Computed values

TPSS predicts that the neutral point defect Vac_Lu in fluorite-type H2Lu (supercell of 24 atoms) has an electronic DOS in a window of about ±0.4 eV centered on the Fermi energy of 0.195 states/eV per atom. DFT (LDA) gives the neutral point defect Zn_Mg (site 1 of 2) in Cd4HgMg2Te8Zn (space group Imm2) (supercell of 32 atoms) a calculated widest band gap in the vicinity of the Fermi level of 0.434 eV and a calculated occupied-unoccupied gap of 0.434 eV.